{"formula": "amorphous Ta₂O₅ surface with an OH density of 4.7 nm⁻²", "case": "MoO2Cl2 adsorbed on a full inhibitor layer of aniline (bound by aniline + OH* → C6H6N* + H2O; 3.9 per nm²), less one molecule per cell,, lateral cell area 1.27 nm², under 10 Pa of gas", "xc": "transition-state theory on rev-vdW-DF2//r2SCAN+rVV10", "remark": "not checked against measurements; one patch of a glass that a learned potential made; the slab has a lower form; with estimated vibrations", "log10 of the equilibrium fractional coverage by the intact molecule, ignoring reactions (400 °C)": -10.2}
{"formula": "the reaction Ti(CH3CH(CH3)O)4(NH)* → Ti(CH3CH(CH3)O)3(NH)* + CH3CH(CH3)O* on N/Ti-terminated TiN(100)", "xc": "rev-vdW-DF2", "remark": "this method puts whole depositions too far uphill", "reaction energy (each species adsorbed separately) [eV]": 0.04}
{"formula": "In-Ga-Zn oxide (amorphous, 1:3:2 metal atomic ratio)", "case": "O atom (bonded to 1 In and 3 Ga; to 3 Ga without the defect; 2.40 Å from the defect) at an O vacancy holding two H (charge +2; as one H on metal and a hydroxyl; the missing O was bonded to 2 In and 1 Ga; nearest metals Ga at 1.9 Å, In at 2.1 Å, In at 2.2 Å, Ga at 3.2 Å and Ga at 3.2 Å)", "xc": "LAK on r2SCAN geometries", "remark": "such values missed their lab check; a learned potential made the glass", "quadrupole coupling C_Q of ¹⁷O [MHz]": 3.43}
{"formula": "c-BAs", "case": "substitutional Sb impurity at the As site (Sb_{As}), neutral charge state, defect density 1×10²⁰ cm⁻³", "xc": "PBEsol (partly with r2SCAN force constants) + T-matrix and Boltzmann transport", "remark": "the same calculation in r2SCAN missed its lab check", "lattice thermal conductivity at 200 K [W/(m K)]": 296, "lattice thermal conductivity at 400 K [W/(m K)]": 185, "lattice thermal conductivity at 600 K [W/(m K)]": 140}